Computed values

GLLB-SC gives O8Si3Zr (#12) a mh* (harmonic average over directions) of 1.720 m_0.
GGA-PBE predicts that Na2GaAlO4 (P2/m) (at 7.5 GPa) (remark: doubtful) has a mh* (harmonic average over directions) of 1.293 m_0.